First-principles data

With RPBE on r²SCAN geometries, we obtain for Be diffusion via vacancies in trigonal Nb2N (diniobium nitride) (P-31m) (on the Nb sublattice, in a pair with one Nb vacancy) (remark: the same calculation in r2SCAN missed its lab check) an activation energy of diffusion at a fixed vacancy concentration of 2.21 eV.